Simulation summary

With r2SCAN+rVV10, we obtain for the reaction GeCl2(g) + Cl* → GeCl3* (insertion in a surface bond) at a surface Si atom on Cl-covered Si(110) (in-plane supercell area 1.25 nm²) (remark: not checked against measurements; includes the strain of a crowded layer) a reactant adsorption energy (negative if bound) of -0.42 eV and an energy of the product relative to the separated reactants of 0.19 eV.